Computed values

With DFT (r2SCAN), we obtain for Sr5Ca2Sn3N2 (space group Cmmm) a total DOS at the Fermi energy calculated with SOC of 0.10 per eV per atom. Calculations on Ba1 F7 Mg2 (space group Cmmm, no. 65) with DFT (r2SCAN) yield a ΔHf of -3.5 eV/atom. With r2SCAN+U shifted to the HSE06 gap, we obtain for Cr1 Mo1 O6 V1 (space group P4₂nm, no. 102) a calculated optical absorption onset relative to Eg of 0.08 eV, a direct-transition absorption onset at α = 10 × 10⁴ cm⁻¹ of 1.82 eV, a 589 nm absorption coefficient due to k-conserving transitions of 26 per μm and a maximum theoretical PV efficiency for a 0.5-micrometer-thick absorber (direct absorption only) of 29.9 %. Calculations on Ga3 La1 O7 Sr1 (space group Cmm2, no. 35) with DFT (r2SCAN) yield an a-axis hole effective mass of 1.2 m_e, a mh* along b of 4.8 m_e and an effective hole mass along the crystallographic c axis of 5.9 m_e.